With revTPSS, we obtain for monoclinic Sr<sub>2</sub>ZrRuO<sub>6</sub> (space group #12) a net magnetic moment μ of 0.0 Bohr magnetons per atom.

Calculations on tetragonal SrAg<sub>2</sub>Si<sub>2</sub> (space group #139) (at a pressure of 2 GPa) with DFT (PBE) yield a cell parameter a of 4.374 angstrom, a c-axis lattice parameter of 10.45 angstrom, a density of 5.971 g/cm^3, a mean nearest-neighbour distance of 2.641 angstrom, a distance from silver to the closest atom in its first coordination shell of 2.624 angstrom and a longest center-to-vertex distance in the Ag coordination polyhedron of 2.624 angstrom. In experiments on SrAg2Si2 (ThCr2Si2 type, I4/mmm) at ambient pressure, a = 4.38, c = 10.48 Å (X-ray diffraction) and the density is 5.94 g/cm³ (X-ray density, X-ray diffraction).

Calculations on ScGa4AlN6 (space group Cm) with DFT (PBE) yield an average electron effective mass of 0.26 m_0.

With DFT (r2SCAN), we obtain for monoclinic HfTiGeSi<sub>3</sub> (space group #5) (uniaxially strained by -1% along [100]) a D(E) averaged from about 0.2 eV below to about 0.2 eV above E<sub>F</sub> of 0.323 states/eV per atom.

Calculations on bulk Janus 3R-MoSSe with PBE+D3(BJ) yield a Voigt–Reuss–Hill shear modulus of 44.87 GPa, an E<sub>Hill</sub> of 107.9 GPa, an elastic stiffness c11 of 210.4 GPa, an elastic stiffness c12 of 49.27 GPa and an elastic stiffness c13 of 17.23 GPa.

With DFT (r2SCAN), we obtain for 6H-GeC (space group P63mc) (started as P63mc (form 1)) a V/N of 12 Å3/atom.

Calculations on orthorhombic GeSi<sub>11</sub> (space group #25) (uniaxially strained by +3% along [010]) with MACE-MPA-0 (machine-learned potential) yield a V/N of 21 Å3/atom.

With rev-vdW-DF2, we obtain for hexagonal NbTiS<sub>4</sub> (space group #187) a density of 3.897 g/cm^3, a mean nearest-neighbour distance of 2.457 angstrom, a cell parameter a of 3.326 angstrom, a c-axis lattice parameter of 11.97 angstrom and an average distance from the Ti site to its 6 nearest neighbors of 2.438 angstrom.

With PBE+U, we obtain for orthorhombic NiSO<sub>3</sub> (space group #62) a largest atomic spin magnetic moment of 1.800 μ_B.

Calculations on tetragonal TlCuTiN<sub>2</sub> (space group #115) with DFT (r2SCAN) yield a D(E) averaged from about 0.2 eV below to about 0.2 eV above E<sub>F</sub> of 0.188 states/eV per atom.

Calculations on orthorhombic dicalcium ruthenate (space group #64) (+2% equibiaxial strain in (001), other strain components zero) with DFT (PBEsol) yield a calculated energy band gap of 0.0 eV.

Calculations on α-cristobalite silicon dioxide (uniaxially strained by -0.5% along [001]) with MACE-MPA-0+D3(BJ) (machine-learned potential) yield an elastic strain energy of 0.056 meV per atom and a uniaxial stress (+ tensile, − compressive) of -0.268 GPa.